Computed values

Crystal	Symmetry	Case	Theory	Remark	Result	measured
zircon-type ZrSiO4	-	pair made of N replacing O and Al replacing Si	DFT-HSE06	-	association energy for EF = Ev + Eg/2 (positive means attraction) -0.88 eV; association energy for Fermi level at the host's own trapped electron's level (positive means attraction) -0.88 eV; association energy for neutral defects (positive means attraction) 1.20 eV	-
tetragonal LaOF	-	Co replacing La	DFT-HSE06	-	trap level Et − Ev (0/+1) 0.95 eV; donor ionization energy (0/+1) 5.41 eV; acceptor ionization energy (−1/0) 2.89 eV; trap depth Ec − Et (−1/0) 3.48 eV; trap level Et − Ev (−2/−1) 4.32 eV; trap depth Ec − Et (−2/−1) 2.05 eV	-
NbLi7O6	No. 146	vanadium replacing Li, site 9b at 0.01 0.39 0.46	r2SCAN with HSE06 band edges	The perfect crystal gains by a distortion that a defect or a carrier set off in another calculation, so it is probably unstable at 0 K, and these numbers are for the undistorted form	number of singly occupied orbitals in the +4 charge state 0.00; number of singly occupied orbitals in the +3 charge state 1; number of singly occupied orbitals in the +2 charge state 2; number of singly occupied orbitals in the 0 charge state 2; number of singly occupied orbitals in the -1 charge state 3	-
NaS2	No. 122	F replacing S, site 16e at 0.03 0.25 0.3	r2SCAN with HSE06 band edges	further charges may be stable	full width at half maximum of the emission band at 300 K for electron capture at charge 0 0.40 eV	-
forsterite (Mg2SiO4)	-	Mn replacing Mg, site 4c at 0.22 0.25 0.49	r2SCAN with HSE06 band edges	-	no-phonon line energy for electron trapping by the defect in charge state +1 4.08 eV; Franck–Condon shift for electron capture at charge +1 1.54 eV; mean phonon energy Eph for capture of an electron by the +1 charge state 81 meV; lower-bound Huang-Rhys factor for capture of an electron by the defect with charge +1 19.0; classical barrier for electron capture by multiphonon emission at a center of charge +1 1.05 eV; photoluminescence peak energy for radiative recombination of a conduction-band electron with the defect in charge state +1 2.54 eV	-
stannite HgCu2GeS4	-	neutral Hg vacancy defect, Hg-rich	DFT-r2SCAN	-	formation energy before geometry optimization 1.14 eV; change in net magnetic moment 0.0 μ_B	-
K2Cu3Se4O12(010) surface	No. 2	K-terminated, with O beneath	DFT-r2SCAN	-	surface energy σ 0.2 J m⁻²	-
SnGa2O4(010) surface	No. 40	terminated by a half layer of O, with Sn beneath, from the bulk band edges	DFT-HSE06	-	ionization potential (IP) 7.6 eV	-
α-quartz SiO2	No. 154	pair made of Hf replacing Si and C replacing O	DFT-HSE06	C_O–Hf_Si(+4) can rearrange into a lower defect; C_O–Hf_Si(+4) has rearranged away from the named sites; C_O–Hf_Si(+4) may not be converged; C_O–Hf_Si(+3) has rearranged away from the named sites; C_O–Hf_Si(+3) may not be converged; the host may rearrange around C_O–Hf_Si(+3); the host may rearrange around C_O–Hf_Si(+4)	trap level Et − Ev (+3/+4) 0.39 eV; trap depth Ec − Et (+3/+4) 7.39 eV	-
ordered Sb2Se1.5S1.5	No. 26	F replacing Se, site 2a at 0 0.05 0.69	DD-RSH-CAM	-	trap level Et − Ev (−1/+1) 1.28 eV; trap depth Ec − Et (−1/+1) 0.15 eV	-
ZnTi2N(10-11) surface	No. 194	N-terminated, with Zn beneath and, on the other side, Zn-terminated, with Ti beneath	DFT-r2SCAN	-	average surface energy 1.99 J m⁻²; directionally averaged mean tensile surface stress f 0.4 N/m	-
wurtzite AlN	No. 186	pair made of Ti replacing Al and C replacing N	DFT-r2SCAN	C_N–Ti_Al(+4) may not be converged	trap level Et − Ev (+1/+4) -0.68 eV	-
Ag2HgSiSe4	I-42m	(103) surface, ending in Se over Si, from the bulk band edges	r2SCAN+rVV10	-	electron affinity 5.3 eV	-
paramontroseite VO2	-	-	DFT-r2SCAN	-	calculated electronic band gap 0.0 eV	VO2 (monoclinic, P21/c): band gap 0.7 eV (low-temperature semiconducting phase)
MnSr3N3	No. 176	neutral N vacancy defect, N-rich	DFT-r2SCAN	-	formation energy before geometry optimization 2.94 eV; change in net magnetic moment 1 μ_B	-
PdSeO4	No. 15	F replacing O, site 8f at 0.18 0.08 0.78, in equilibrium with the phases into which the crystal would decompose	r2SCAN with HSE06 band edges	further charges may be stable	ΔHf (EF = E_VBM + Eg/2) 0.79 eV	-
Lu3B5O12	No. 53	B vacancy defect, site 8i at 0.2 0.47 0.85, in the growth that favours it most	r2SCAN with HSE06 band edges	further charges may be stable	ΔHf (EF = E_VBM + Eg/2) 0.68 eV	-
half-Heusler PtDySb(311) surface	-	Dy-terminated, with Sb beneath, from the bulk band edges	DFT-r2SCAN	4f levels left out	ionization potential (IP) 2.8 eV	-
Ti5HfN5	No. 12	-	DFT-r2SCAN	-	calculated electronic band gap Eg with SOC included 0.00 eV	-
CaOHCl	No. 186	Li replacing Ca, in the growth that favours it most	r2SCAN with HSE06 band edges	-	ΔHf (EF = E_VBM + Eg/2) 0.24 eV	-
defect chalcopyrite Ga2ZnTe4	-	Cr replacing Zn	r2SCAN+rVV10 with HSE06 band edges	further charges may be stable	zero-phonon transition energy for hole capture by the q = -1 defect 0.98 eV; relaxation energy E_rel (hole capture, initial charge -1) 0.10 eV; photoluminescence peak energy for radiative recombination of a valence-band hole with the defect in charge state -1 0.87 eV; luminescence band width at 300 K for capture of a hole by the defect with charge -1 0.17 eV	-
Ca2Sb2S5	No. 14	antisite Sb on the S sublattice, site 4e at 0.12 0.19 0.06, in the growth that favours it most	r2SCAN+rVV10 with HSE06 band edges	-	formation energy E_f of the defect with charge +3 for a Fermi level at the top of the valence band 2.22 eV; formation energy E_f of the defect with charge +2 for a Fermi level at the top of the valence band 1.94 eV; formation energy E_f of the defect with charge +1 for a Fermi level at the top of the valence band 2.02 eV; formation energy E_f of the defect with charge 0 for a Fermi level at the top of the valence band 2.37 eV; formation energy E_f of the defect with charge -1 for a Fermi level at the top of the valence band 3.30 eV	-
zircon-type ScAsO4	I41/amd	As on Sc's site	r2SCAN with HSE06 band edges	further charges may be stable	trap level Et − Ev (+1/+2) 1.36 eV; trap depth Ec − Et (+1/+2) 4.64 eV; trap level Et − Ev (0/+1) 1.51 eV; donor ionization energy (0/+1) 4.50 eV	-
Fe3Ca3N5(100) surface	No. 2	N-terminated, with Ca beneath	DFT-r2SCAN	-	height of occupied surface states above the valence-band maximum (VBM) 0.17 eV; mean tensile surface stress (τ11 + τ22)/2 1.7 N/m	-